DFT results

La diffusion in bulk Rh by DFT (PBEsol) (remark: the same calculation in r2SCAN missed its lab check) -> substitutional La energy relative to the most stable La site there 0.00 eV, relative energy of the substitutional La–vacancy pair on Rh sites, referenced to the most stable La state there 0.90 eV